Computed values

Compound; System; Functional; Remark; Log10 of the uptake rate on Mo(110) over that on SiO2 (250 °C); Log10 of the uptake rate on Mo(110) over that on SiO2 (350 °C)
clean Mo(110) vs. amorphous SiO₂ with 4.1 OH/nm²; "initial uptake of dicarbonyl(methylcyclopentadienyl)(nitrosyl)molybdenum after the inhibitor acetylacetone (enol) (100 Pa; a full layer wherever it stays), precursor at 10 Pa"; transition-state theory on optB88-vdW//r²SCAN+rVV10 (no better than guessing on published processes); "r2SCAN+rVV10 missed its lab check on sticking probabilities; first steps on ideal surfaces, not a film's selectivity; one patch of a glass that a learned potential made; the slab has a lower form; this approach missed its lab check on selectivity; uptake on Mo(110) is rough"; -14.4; -12.6